## tetragonal (P42/nmc) Hf0.5Zr0.5O2 with Ta on 3.12% of the cation sites and N on 1.56% of the anion sites, stress-free, one quasi-random Zr16Hf15TaO63N cell
r2SCAN+rVV10 results
volume per cation site: 33.29 Å³

## amorphous Si3N4 with 4.3×10¹⁴ cm⁻² NH2 and 4.3×10¹⁴ cm⁻² NH, reaction [C6H4N3]* + MoCl5 → Cl* + [C6H4N3]MoCl4 at a full inhibitor layer of benzotriazole (bound by benzotriazole + NH2* → C6H4N3* + NH3; 3.4 per nm²), less one molecule per cell,, 1.16 nm² surface unit cell, gas-phase pressure of 10 Pa
transition-state theory on rev-vdW-DF2//r2SCAN+rVV10 results
remark: not checked against measurements; its edge-sharing tetrahedra may be unusually reactive; one patch of a glass that a learned potential made; the slab has a lower form; with estimated vibrations
log10 of the net rate per site in s⁻¹, ignoring competing reactions (250 °C): -1.5
log10 of the net rate per site in s⁻¹, ignoring competing reactions (400 °C): -1.6
log10 of the net rate per site in s⁻¹, ignoring competing reactions (550 °C): -1.7

## Ne–Ir pair (neutral atoms, isolated), spin treatment: unrestricted, state: lowest found
scalar-relativistic r2SCAN results
remark: spin-contaminated, so the true ground state's may differ
net number of unpaired spins (0.9 Å apart): 1

## bond-breaking step that turns adsorbed N(CH3)2 into adsorbed CH3NCH2 plus hydrogen adatom on Hf/N-terminated HfN(100)
optB88-vdW//rev-vdW-DF2 results
remark: not checked against measurements; the program warned about an electronic state
reaction energy (each species adsorbed separately): 0.03 eV

## a single Ru adatom on Ru(0001) with Ir in a quarter of its top layer
RPBE results
remark: not checked against measurements; functionals disagree on its spin; the added element's arrangement is assumed
hopping diffusion barrier in the easiest direction: 0.498 eV

## hydrogen interstitial defect in a-In-Ga-O, In/Ga = 1/2, independent structural model 2 with 180 atoms
r2SCAN meta-GGA results
remark: a learned potential made the glass; the activation energy is too high, to judge by measurements
long-range migration barrier from the deepest site (charge +1): 1.29 eV

## Mo(110) (clean surface), C atom (bonded to O and Co, and to 3 Mo of the surface; one of 2 alike) of intact adsorbed CoCp(CO)2, 0.89 nm⁻² coverage
RPBE ΔSCF on r2SCAN+rVV10 geometries results
remark: not checked against measurements
core-level C 1s binding-energy shift (relative to C bonded to O and Co in gaseous CoCp(CO)2, after adding the adsorbate-free surface's work function): -3.41 eV

## unsupported (100) nanosheet comprising 6 cationic layers of antipolar Pbca-Hf0.5Zr0.5O2, indexed with a = 10.0 Å, b = 5.2 Å, c = 5.1 Å, Hf and Zr on alternating planes, each surface with 2 NH in place of O per 27 Å²
r2SCAN+rVV10 results
remark: not checked against measurements
change from the bulk in the spacing between cation layers 1 and 2 (counted from the surface, mean of both faces): -5.5 %
change from the bulk in the spacing between cation layers 2 and 3 (counted from the surface, mean of both faces): -0.3 %
change from the bulk in the spacing between cation layers 3 and 4 (counted from the surface, mean of both faces): -0.2 %

## the reaction Al(CH3O)Cl* → Al(CH3O)* + Cl* on Al-terminated Al3Ta(110)
rev-vdW-DF2 results
remark: this method puts whole depositions too far uphill
reaction energy (each species adsorbed separately): 0.76 eV

## process CFBrI(g) + e⁻ → CFI(g) + Br⁺(g) + 2e⁻
B2GP-PLYP-D3(BJ)//ωB97X-D3(BJ) results
remark: not checked against measurements
thermochemical threshold energy at 0 K: 13.78 eV

## gaseous tricarbonyl(nitrosyl)cobalt (Co(CO)3(NO)), Co atom (bonded to N and 3 C), free molecule
r2SCAN ΔSCF on r2SCAN+rVV10 geometries results
remark: less sure for a transition metal in a compound
core-level Co 2p3/2 binding-energy shift (relative to Co bonded to 7 C in gaseous CoCp(CO)2): 1.29 eV
initial-state part of the Co 2p3/2 shift (relative to Co bonded to 7 C in gaseous CoCp(CO)2): 1.53 eV
final-state (screening) part of the Co 2p3/2 shift (relative to Co bonded to 7 C in gaseous CoCp(CO)2): -0.24 eV

## Ga1 N1, diffusion of the Ge_Ga-V_Ga complex, path: the lowest for long-range travel within one plane, charge -2
GGA-PBEsol results
remark: a rival form or path lies close; not checked against measurements
lowest principal value of the saddle's elastic dipole less the ground state's orientation average (positive if it expands the crystal): -12.4 eV
middle principal value of the saddle's elastic dipole less the ground state's orientation average (positive if it expands the crystal): -5.7 eV
highest principal value of the saddle's elastic dipole less the ground state's orientation average (positive if it expands the crystal): 4.3 eV